Sr2Mg5Ga3 [Amm2] / BEEF-vdW (remark: doubtful: the cell and its end members may not have kept one structure) / ΔE_mix vs. I4/mmm SrGa4 and I4/mmm SrMg4 -101.0 meV per atom
SrMg3Ga [No. 63] / r2SCAN (remark: doubtful: the cell and its end members may not have kept one structure) / ΔE_mix vs. I4/mmm SrGa4 and I4/mmm SrMg4 -73.25 meV per atom